Crystal & Space group & Case & Theory & Remark & Result \\
\hline
triclinic InGa$_{6}$As$_{4}$Sb$_{3}$ & P1 & neutral antimony-on-arsenic antisite defect (site 1 of 4), 28-atom cell, from the pure elements & HSE06 hybrid DFT & doubtful: it includes the strain energy of another functional's geometry & formation energy 0.4 eV \\
γ-WO$_{3}$ & - & yttrium-on-tungsten substitution (site 2 of 2), 1 in 8 & r2SCAN+rVV10 & - & cell spin magnetic moment 3 μ_B; highest spin moment of any atom 0.700 μ_B \\
trigonal TaSnS$_{2}$Se$_{2}$ & P-3m1 & neutral tin-on-tantalum antisite defect, 24-atom cell & r2SCAN+D3(BJ) & - & electronic density of states near the Fermi level (within about 0.4 eV) 0.253 states/eV per atom \\
tetragonal V$_{4}$Ru$_{4}$Ni$_{5}$ & I4/m & (1 0 0) surface, 9.2 Å film & HISS & - & electronic density of states near the Fermi level (within about 0.2 eV) 0.456 states/eV per atom \\
Al2AsSb & I-42d & - & GAM & - & Hill-averaged shear modulus G$_{H}$ 34.93 GPa; Young's modulus E in the Hill approximation 85.58 GPa; elastic modulus C$_{11}$ 85.73 GPa; elastic modulus C$_{12}$ 35.00 GPa \\
B3N2P & C222 & - & HSE06 hybrid DFT & - & calculated widest gap in the density of states around E$_{F}$ 2.308 eV; calculated HOMO-LUMO energy gap ΔE$_{HL}$ 2.308 eV \\
cubic Cs$_{2}$PoI$_{6}$ & Fm-3m & (1 1 1) surface, 20.3 Å film & HSE06 hybrid DFT & - & calculated band-gap energy 2.6 eV \\
orthorhombic CuSn$_{2}$ & Pnma & (0 0 1) surface, 17.6 Å film & r2SCAN meta-GGA & - & avg. NN distance r$_{NN}$ 2.686 Å; film thickness t from the outermost nuclear positions 15.97 Å; min. internuclear distance 2.568 Å \\
SrCu3Si2 & P63/mmc & (10-10) surface, 7.0 Å film & vdW-DF-cx & - & electronic density of states near the Fermi level (within about 0.2 eV) 0.443 states/eV per atom \\
rhombohedral SnGe$_{3}$Pb$_{3}$C$_{3}$ & R3m & - & r2SCAN+rVV10 & - & electronic density of states near the Fermi level (within about 0.4 eV) 0.366 states/eV per atom \\
K2 O4 Os1 Rb1 & I-4m2 & (100) facet, d_slab = 15.8 Å & rMS-RPBEl & - & highest spin moment of any atom 0.648 μ_B \\
cubic TiMoCoAl & F-43m & - & TASK & - & electronic density of states near the Fermi level (within about 0.4 eV) 0.387 states/eV per atom; spin polarisation near the Fermi level 53.32 %; highest spin moment of any atom 1.772 μ_B \\
trigonal ZrMoN$_{2}$ & P31m & - & HISS & - & calculated minimum direct energy gap 0.825 eV; reciprocal of the direction-averaged inverse hole effective mass 0.401 m₀ \\
MgGa12 & Im-3 & neutral B interstitial, 52-atom cell & DFT (PBEsol) & doubtful: the cell's symmetry or starting geometry may have kept it from a lower structure & largest displacement of a host atom 0.228 Å \\
orthorhombic TaNb$_{2}$Ru$_{5}$ & Pbam & (1 0 0) surface, 5.4 Å film & r2SCAN meta-GGA & - & work function Φ 4.2 eV \\
Ca5Ge3H & Fmmm & Si substituting for Ge (9-fold site), 1 in 12 & r2SCAN meta-GGA & - & energy of substitution 0.4 eV \\